Computed values

Formula  Space group  Theory  Energy of formation [eV per atom]
Co5Ni4Pt4  I4/m  r2SCAN meta-GGA  -0.1